Simulation summary

| Compound | Symmetry | Case | experiment | Method | Remark | Result |
|---|---|---|---|---|---|---|
| orthorhombic Li2HgGeO4 | C2221, orthorhombic | - | - | DFT-PBE | - | average electron effective mass 0.39 m0 |
| SnSiO4 | C2221 | +2.4% uniaxial strain along [100] | - | HSE06@PBE | - | calculated minimum direct energy gap 4.717 eV |
| Ge5SnN8 | Pm | +0.5% biaxial strain in the (100) plane | - | DFT-PBE | doubtful | harmonic mean of the directional hole effective masses 8.450 m0 |
| CdCl$_2$ | R-3m, No. 166 | (0001) plane strained biaxially by +2% | unstrained CdCl2 (R-3m): refractive index 1.714 (at 589 nm, least principal value) | r²SCAN+D3(BJ)-ATM | - | lowest zone-center optical phonon frequency (negative if imaginary) 133.7 1/cm; mean clamped-ion dielectric constant 3.231; long-wavelength index of refraction (isotropic average) 1.797; double refraction (n$_e$ − n$_o$) -0.164 |
| Ta$_2$O$_5$ | Pbam, No. 55 | - | Ta2O5 (phase not stated): formation enthalpy -2050 kJ/mol (293 K) | DFT-PBE | - | E$_f$ -2.91 eV per atom |
| SbB$_7$N$_8$ | Amm2, No. 38 | - | - | rev-vdW-DF2 | - | D$_{calc}$ 3.176 g/cm3; average nearest-neighbor distance 1.488 Å; unit-cell parameter a 2.582 Å; b-axis length 13.14 Å; unit-cell parameter c 9.541 Å; mean distance between the antimony site and the 3 closest atoms 2.004 Å |
| HfTaSe$_2$Te$_2$ | - | isolated sheet, +1% uniaxial strain along the shortest lattice vector | - | SevenNet-0 (machine-learned potential) | - | strain-induced change in total energy 0.355 meV atom⁻¹; σ$_{2D}$ (uniaxial, tensile positive) 0.284 N/m |
| Ti$_5$SiN$_8$ | F-43m, No. 216 | (001) plane strained biaxially by +2% | - | DFT-r2SCAN | - | harmonic mean of the directional hole effective masses 0.675 m0; strain-induced change in total energy 10.04 meV atom⁻¹; average in-plane stress (σ$_{xx}$ + σ$_{yy}$)/2 (tensile > 0) 7.780 GPa |
| KTlTeCl$_6$ | P4$_2$/mmc, No. 131 | at 4.5 GPa | - | DFT (LDA) | - | calculated E$_{gap}$ 1.83 eV |
| HfRuN$_2$ | P-3m1, No. 164 | - | - | SevenNet-0 (machine-learned potential) | without LO-TO splitting | top zone-centre optical mode 601 1/cm |
| AlBN$_2$ | P3m1, No. 156 | - | - | DFT-r2SCAN | - | average electron effective mass 0.92 m0 |
| NaBaCeAsO6 | F-43m, cubic | -4.5% biaxial strain in the (001) plane, other dimensions held | - | DFT-HSE06 | - | calculated minimum direct energy gap 4.350 eV |